Calculations on the (20-1) face of monoclinic Nb2NiGe2 (No. 12) (non-spin-polarized) with DFT-r2SCAN yield a workfunction of 4.49 eV.

With DFT-HSE06, we obtain for tetragonal K2ZnSiTe4 (No. 121) a V/N of 32.5 Å³ per atom.

Calculations on CuGaSeS (I212121) with r²SCANh yield a net magnetic moment μ of 0.00 Bohr magnetons per atom.

With DFT-HSE06, we obtain for orthorhombic BiCdS2Cl (No. 62) a computed E_g^dir of 2.78 eV and a computed band gap including spin-orbit coupling of 2.25 eV.

Calculations on interstitial H in Ta2GaC MAX phase (P63/mmc) with DFT-r2SCAN yield a binding energy of an extra hydrogen atom to the host lattice of -0.44 eV, a relaxation volume of one H interstitial of 1.5 Å3 and a change in total cell magnetisation on addition of one hydrogen atom of 0.00 μB.

With r²SCAN+rVV10, we obtain for monoclinic ZnSn7(SCN)8F8 (No. 8) a formation energy of -0.65 eV atom⁻¹.

Calculations on orthorhombic NdAsTe (No. 62) with r²SCAN+rVV10 (remark: 4f levels left out) yield a computed bandgap of 0.25 eV.

Calculations on orthorhombic CsErMgTe3 (No. 63) with DFT-r2SCAN yield a G of 13 GPa and a Young modulus of 32 GPa.

With DFT-r2SCAN, we obtain for tetragonal Lu2Cu3Ga5 (No. 115) a formation energy of -0.43 eV atom⁻¹.

Calculations on ZnGa2S4 (P-42m) with DFT-r2SCAN yield a formation energy of -0.88 eV atom⁻¹.

Calculations on the (021) face of orthorhombic V20RuSi4C7 (No. 35) with DFT-r2SCAN yield a surface energy per unit area of 2.47 J/m^2.

With DFT-HSE06, we obtain for KGaTe2 (Fdd2) a computed E_g^dir of 2.31 eV and a ρ of 4.08 g/cm³.